First-principles data

[DFT-PBE] orthorhombic S4 Sn1 V1 in Cmmm, no. 65: net magnetization = 0.18 μB per atom
[DFT-HSE06] monoclinic Cd2 Mg1 Mn1 S4 in Pm, no. 6, +1.8% shear deformation between [100] and [001]: net magnetization = 0.62 μB per atom